Formula; Functional; Remark; Result
Ca(111) on KTaO3(110) (cubic perovskite structure); r2SCAN+rVV10; -; interface spacing 1.01 Å
Fd-3m La2Hf2O7(110) grown on Fm-3m NiSi2(110); r2SCAN+rVV10; "an idealized interface; this method failed its lab check"; "relaxed-ion A/C of the interface 2.0 m²/F; static EOT adder with relaxed ions 0.7 Å"